Calculated properties

Q: What does r²SCAN give for Ta9VO25 (space group I-4)?
A: The mn* parallel to the (001) plane is 27 m_e and the electron effective mass along the c axis is 0.95 m_e.

Q: What does r²SCAN+rVV10 give for Cs3Sm2TbS6 (space group C2/m)?
A: The a-axis electron effective mass is 0.45 m_e, the electron mass parallel to the b-axis is 0.45 m_e and the out-of-plane (⊥ ab) electron effective mass m* is 0.58 m_e.

Task: estimate the r²SCAN+rVV10 result for K3NaNp2S6 (space group C2/m).
Answer: a-axis electron effective mass 4.6 m_e

Q: What does r²SCAN+U give for SrV6O11 (space group P21/m)?
A: The electron effective mass in a direction tilted 20 degrees from the a axis is 3.7 m_e, the electron mass parallel to the b-axis is 6.0 m_e and the electron effective mass along a direction 20° from the reciprocal axis c* is 6.2 m_e.

Task: estimate the r²SCAN+rVV10 result for C16H11Cl2NO4 (space group P-1).
Answer: effective mass of electrons at an angle of 2° to the crystallographic b axis 6.5 m_e and electron mass in a direction 7° away from the perpendicular to the b–c plane 19 m_e

Task: estimate the r²SCAN result for KFe2S2 (space group I4/mmm).
Answer: mn* parallel to the (001) plane 3.6 m_e and electron effective mass along the c axis 5.8 m_e

Q: What does r²SCAN give for Na2MgHfO4 (space group P2/m)?
A: The electron mass parallel to the b-axis is 0.49 m_e, the electron mass 9° off the [101] direction is 2.2 m_e and the electron mass 12° off the [10−1] direction is 11 m_e.

Task: estimate the r²SCAN+rVV10 result for stannous fluoride (SnF2) (space group Cc).
Answer: electron effective mass in a direction tilted 7 degrees from the a axis 0.45 m_e, electron mass parallel to the b-axis 1.1 m_e and electron effective mass along a direction 7° from the reciprocal axis c* 1.1 m_e